Simulation summary

When acetylacetone (enol) adsorbed on bare monoclinic HfO2(001) (coverage 0.95 per nm², reacted: split into C5H7O2 (on Hf) and H (on O), 1 O-H bond opened) is calculated with rev-vdW-DF2//r2SCAN+rVV10 (remark: the surface is metastable, as it has a lower form; other products may be lower), the reactive adsorption energy from the gas (negative if exothermic) is -3.57 eV.

When acetic acid adsorbed on dried amorphous SiO2, with strained, exposed Si and 1.4 free OH per nm² (coverage 0.69 per nm², reacted: split into C2H3O2 (on Si) and H (on O), 1 O-H bond opened) is calculated with RPBE-D3//r2SCAN+rVV10 (remark: the same calculation in r2SCAN+rVV10 missed its lab check; one small patch, and a learned potential made the glass; the surface is metastable, as it has a lower form; other products may be lower), the reactive adsorption energy from the gas (negative if exothermic) is -2.05 eV.

When hexafluorobutadiene adsorbed on AlN(0001), with NH2 on three in four of the top Al atoms and NH3 on the rest (coverage 1.00 per nm², reacted: split into C4HF5 (with H from the surface, on N) and F (unbound), 1 C-F bond opened) is calculated with ωB97M-V//r2SCAN+rVV10 (remark: not checked against measurements; the slab has an unscreened polarization field; other products may be lower), the reactive adsorption energy from the gas (negative if exothermic) is -2.46 eV.

We ran r2SCAN+rVV10 on 1,3-dimethylimidazol-2-ylidene adsorbed on TiN(111), with a full layer of O in the places of the next N, and H on one O in three (coverage 1.08 per nm², reacted: C5H9N2 (with H from the surface, unbound)) (remark: not checked against measurements; an idealized termination; other products may be lower) and found that its reactive adsorption energy from the gas (negative if exothermic) is -1.90 eV.